A C atom (bonded to 3 H and Al) of intact adsorbed AlMeCl2 on clean Si(100)-p(2×2) surface with asymmetric dimers (surface coverage 0.85 nm⁻²) was studied in HSE06 ΔSCF on r2SCAN+rVV10 geometries (remark: not checked against measurements; at best metastable, as a reacted form is lower), where its core-level C 1s binding-energy shift (relative to C bonded to 3 H and Al in gaseous AlMeCl2) equals -1.33 eV. A surface Si atom (bonded to 3 Co and 2 Si, and to O of the adsorbate; level with the adsorbate-free surface's top heavy atom; one of 2 alike) beside intact adsorbed Si(OEt)4 on pristine CoSi2(111) terminated by a complete Si–Co–Si triple layer (surface coverage 0.91 nm⁻²) was studied in r2SCAN ΔSCF on r2SCAN+rVV10 geometries (remark: its lab check passed, but had no case like this), where its Si 2p3/2 BE (vs. E_F, one-point calibration to experiment) equals 99.72 eV, its Si 2p3/2 binding energy shift relative to the substrate peak equals 0.33 eV, its ΔBE_initial(Si 2p3/2) vs. substrate peak equals 0.30 eV and its final-state relaxation term in BE(Si 2p3/2) − BE(substrate Si 2p3/2) equals 0.03 eV. the second transition state in the aqueous cleavage of the Si-O bond of Si(OSiH3)2(OH)-OH (a cluster model of SiO2) by HF with H3O⁺ (3 further explicit waters, etchant at 1 mol/L, its parts already together, associative path; at this point: H transfer) was studied in ωB97M-V/SMD//B3LYP-D4, where its Si-O Wiberg bond order (bond to the leaving group) equals 0.73, its IAO partial charge of the central Si equals 1.92 e and its IAO partial charge of the leaving oxygen atom equals -0.91 e. A surface N atom (bonded to 3 Si; 3.7 Å below the adsorbate-free surface's top heavy atom) beside intact adsorbed ZrCp(NMe2)3 on NH2/NH-terminated a-Si3N4 (4.3 NH2 nm⁻², 4.3 NH nm⁻²) (surface coverage 0.86 nm⁻²) was studied in r2SCAN on r2SCAN+rVV10 geometries (remark: one small patch, and a learned potential made the glass; the surface is metastable, as it has a lower form; partly dissociated, with a bond stretched by over 18%; a bond of the surface opens), where its N Bader charge (ground state) equals -2.29 e and its final-state Bader charge of N, including the core-hole charge equals -1.72 e. a slab model of the monoclinic Hf0.5Zr0.5O2 (010) surface (P21/c, free-standing, 6 cation layers) (Hf/Zr/Hf/Zr plane sequence, 1 substitutional NH on O sites per side per 27 Å² cell) was studied in r2SCAN+rVV10 (remark: not checked against measurements), where its in-plane polar displacement of cations relative to anions at the film centre (magnitude) equals 0.046 Å and its out-of-plane cation–anion polar displacement magnitude δ_⊥ at the film center equals 0.006 Å. The reaction Al-O + NH3 → Al-NH2 + H-O of one molecule with one Al-O bond in Al2O3 glass (attack at the Al of one AlO5 unit, 1.82 Å bond taken as typical, leaving O shared by 3 Al at 118° and 132° to this bond) was studied in r2SCAN+rVV10 (remark: a learned potential made the glass; other bonds change too), where its ΔE_ZPE (free gas + empty glass → pre-reactive complex) equals 0.20 eV. Within r2SCAN+rVV10, the reaction [S]* + Ta(NtBu)(NMe2)3 → NMe2* + [S]Ta(NtBu)(NMe2)2* (Ta(NtBu)(NMe2)3 = (tert-butylimido)tris(dimethylamido)tantalum) at a full inhibitor layer of butanethiol (bound by BuSH → C4H9* + S* + ½ H2; 2.7 per nm²) on clean W(110) surface (1.48 nm² periodic slab model) (remark: not checked against measurements; the separated products may be too high) is found to have a reaction energy from the separated reactants to the separated products of 3.18 eV. An O atom (bonded to 3 Ga; 3.75 Å from the defect) at an O vacancy holding two H (charge 0; as two H on metals; the missing O was bonded to 3 Ga; nearest metals Ga at 1.7 Å, Ga at 1.9 Å, Ga at 2.1 Å, Ga at 2.9 Å and Ga at 3.2 Å) in Ga2O3 in the amorphous phase was studied in r2SCAN (remark: not checked against measurements; a learned potential made the glass; with the core hole its sign may differ), where its initial-state O 1s core-level shift (CLS) from the mean O binding energy in the defect-free film equals 0.14 eV and its initial-state contribution to the O 1s binding energy shift, referenced to the same atom with no defect present equals -0.02 eV. a free pair of neutral copper and strontium atoms (lowest-energy electronic solution found, classical scattering integral over the repulsive part of the pair potential, energy as E_CM) was studied in scalar-relativistic LDA (remark: not checked against measurements), where its transport cross-section σ_tr at E = 100 eV equals 3.82 Å², its transport cross-section σ_tr at E = 300 eV equals 2.40 Å², its transport cross-section σ_tr at E = 1000 eV equals 1.36 Å² and its transport cross-section σ_tr at E = 3000 eV equals 0.715 Å². Within ωB97M-V//ωB97X-D3(BJ), the gas-phase dissociative electron attachment e⁻ + HfCp(OMe) → HfCp + OCH3⁻ (remark: not checked against measurements; spin-contaminated) is found to have a thermochemical threshold at 0 K of 3.80 eV. Within HSE06 on r2SCAN geometries, an O atom (bonded to 3 In and 1 Ga; 3.90 Å from the defect) at an O vacancy holding two H (charge 0; as two H on metals; the missing O was bonded to 2 In and 2 Zn; nearest metals Zn at 1.8 Å, In at 2.2 Å, In at 2.4 Å, Zn at 3.0 Å and Ga at 3.4 Å) in a-InGaZnO (In:Ga:Zn = 1:1:2) (remark: such values missed their lab check; a learned potential made the glass) is found to have a ¹⁷O quadrupole coupling C_Q (eQV_zz/h) of 3.42 MHz. wurtzite GaN with Lu on 25% of the cation sites (stress-free, one quasi-random Ga36Lu12N48 cell, uniform polarization reversal through the layered hexagonal structure) was studied in HSE06 on r2SCAN+rVV10 geometries, where its calculated E_g (at the transition state) equals 2.32 eV. Within transition-state theory on ωB97M-V//PBE0-D3(BJ), the gas-phase reaction Si(iBu)(OMe)3 → SiH(OMe)3 + Me2C=CH2 (remark: not checked against measurements) is found to have a lg(k∞/s⁻¹) at T = 200 °C of -21.1, a lg(k∞/s⁻¹) at T = 300 °C of -15.1 and a lg(k∞/s⁻¹) at T = 400 °C of -10.9. Within PBEsol ΔSCF on HSE06 geometries, an In atom (bonded to 5 O at 2.06 to 2.33 Å; 2.2 Å from the defect's centre; 1.1 Å into the amorphous In3GaZn2O8 from the interface) at an O vacancy with added 2 H (charge +4; 0.3 Å into the amorphous In3GaZn2O8 from the interface) in a stack of bilayer of a-Al2O3 on top of a-In3GaZn2O8 (remark: atoms' shifts narrowly missed their lab check; one small model of the interface; includes a wider rearrangement of the stack; the passivant doesn't stay bonded at the defect; a lower structure may be missing) is found to have an In 3d binding energy shift with respect to the same atom without the defect of 0.42 eV, an initial-state contribution to the In 3d core-level shift relative to the same atom without the defect of 0.50 eV and a core-hole screening contribution to the In 3d shift with respect to the same atom in the absence of the defect of -0.08 eV. Within HSE06, a Cu-for-Zr substitution in monoclinic zirconium oxide (remark: this method missed its lab check on levels) is found to have an emission FWHM at 300 K for electron capture in charge state -1 of 0.75 eV. Carbon trapped by the osmium vacancy in intermetallic OsAl (#221) (C coordination: 2 Al + 3 Os) was studied in r2SCAN (remark: not checked against measurements), where its E_b of interstitial C to the vacancy (no ZPE, E_b > 0 for attraction) equals 0.27 eV and its interstitial C–vacancy binding energy including zero-point energy (positive = attractive) equals 0.26 eV.